Calculated properties

With hybrid DFT (HSE06), we obtain for the (100) surface of CoPtCu (I4mm) (6.7 Å film) a density of states within about 0.2 eV of the Fermi level of 0.268 states/eV per atom, a spin polarisation near the Fermi level of 4.81 % and a largest spin moment on one atom of 2.350 μB. With DFT (PBEsol), we obtain for the point defect La_Y in CrB-type YSi (substituted fraction x = 1/16) a substitution energy of 0.58 eV.